DFT results

When MgZn4S3Se2 [I-4m2, tetragonal] (fixed CdZn4S3Se2 cell) is calculated with DFT-PBEsol, the mean electron mass is 0.15 m_e. When La2GeBr2 [P-3m1, trigonal] ([1-100]–[11-20] shear strain: +2.25%) is calculated with PBEsol+D3(BJ) (remark: doubtful: the gap is so narrow that the bands may be inverted), the mean electron mass is 0.23 m_e. We ran r²SCAN+D3(BJ) on C5H4P2O3Se2 [P-1, triclinic] (pressurized to 2 GPa) (remark: doubtful) and found that its mean electron mass is 2.14 m_e. When HfSn4Se10 [P-3m1, trigonal] (+1% (0001) biaxial strain, out-of-plane dimension fixed) is calculated with DFT (LDA), the mean electron mass is 0.40 m_e. We ran DFT (LDA) on WAlO4 [C2/m, monoclinic] (under biaxial strain of +2% in the (100) plane) (remark: doubtful) and found that its mean electron mass is 2.06 m_e. We ran rVV10 on CH4As2O [P-421m, tetragonal] (pressurized to 3 GPa) (remark: doubtful) and found that its mean electron mass is 0.64 m_e. When KMg4As3 [R-3m, rhombohedral] (fixed KMg4Sb3 cell) is calculated with MS2, the mean electron mass is 0.12 m_e. We ran r²SCAN+D3(BJ) on SO2 [Aea2] (-1% uniaxial strain along [010]) and found that its mean electron mass is 2.36 m_e. We ran SCAN+rVV10 on Rb3NbO4 [I-42m, tetragonal] (under biaxial strain of +3% in the (100) plane) and found that its mean electron mass is 0.59 m_e. When Li7NbO6 [R3, rhombohedral] is calculated with DFT-PBEsol, the mean electron mass is 2.47 m_e. When ordered Zr0.5Ti0.5O2 [P-421m, tetragonal] (ε = +2% along [001], all other strain components zero) is calculated with DFT-PBEsol (remark: doubtful), the mean electron mass is 4.58 m_e. When c-hafnium(IV) nitride ([111] axis strained uniaxially by -2.4%) is calculated with DFT-r2SCAN, the mean electron mass is 0.42 m_e. When SbIn3Se6 [P21/m, monoclinic] (fixed SbIn3S6 cell) is calculated with DFT-PBEsol, the mean electron mass is 0.35 m_e. When CdCl3 [C2, monoclinic] is calculated with DFT-PBEsol, the mean electron mass is 1.45 m_e. When niobium pentaiodide [P-1, triclinic] is calculated with rev-vdW-DF2, the mean electron mass is 1.41 m_e. We ran DFT-HSE06 on potassium peroxide [Cmce, orthorhombic] ([100] axis strained uniaxially by -1.5%) and found that its mean electron mass is 1.07 m_e. We ran TM on BeAs2 [C2/c, monoclinic] (pressurized to 4 GPa) (remark: doubtful) and found that its mean electron mass is 0.38 m_e. When rhombohedral S [R-3] (+1.5% biaxial strain in the (0001) plane) is calculated with MGGAC (remark: doubtful), the mean electron mass is 1.48 m_e. We ran r²SCAN+D3(BJ) on Sb4TeSe3Cl4 [P3m1] (-2.4% biaxial strain in the (0001) plane, other dimensions held) and found that its mean electron mass is 0.23 m_e. When Cu2MoO4 [C2/c, monoclinic] is calculated with DFT-PBEsol, the mean electron mass is 1.03 m_e. We ran r²SCAN+D3(BJ) on Sc2S2Se [R-3m, rhombohedral] and found that its mean electron mass is 0.82 m_e. We ran r²SCAN+D3(BJ) on C8H20Cu2I2N4S4 [P-1, triclinic] (remark: doubtful) and found that its mean electron mass is 9.02 m_e. When Ba2Al2O5 [Immm, orthorhombic] is calculated with DFT (LDA), the mean electron mass is 0.49 m_e. We ran DFT-HSE06 on MgAg2ZrSe4 [I-4, tetragonal] (under biaxial strain of +1.2% in the (001) plane) and found that its mean electron mass is 0.69 m_e.